DFT results

Formula; Space group; Method; Result
LiVF3; P2_1/c; r2SCAN+rVV10; "largest atomic magnetic moment 2.21 Bohr magnetons; saturation magnetization 0.00 T; energy change from FM to the most stable non-FM ordering -59 meV per magnetic atom"
LiMn3Fe2S6; C2; r2SCAN; total magnetic moment per atom 0.5 Bohr magnetons per atom
Tl2AgGaF6; R-3; r2SCAN; "D_calc 7.33 g/cm3; signed distance to the hull of all other phases (positive above) -23 meV per atom; cohesive energy per atom 3.75 eV/atom"
TlPbF3; R3c; HSE06; calculated E_gap 4.7 eV
CsMnFeTe3; C222_1; r2SCAN+rVV10; "largest atomic magnetic moment 4.32 Bohr magnetons; saturation magnetization 0.00 T; energy change from FM to the most stable non-FM ordering -236 meV per magnetic atom"
RbCd2Bi2; P-3m1; r2SCAN; volume 36 Å³/atom
YAu2; I4/mmm; r2SCAN; "shear modulus 39 GPa; Young's modulus 105 GPa"
TlCrTe2; P-3m1; r2SCAN+rVV10; calculated E_gap 0.0 eV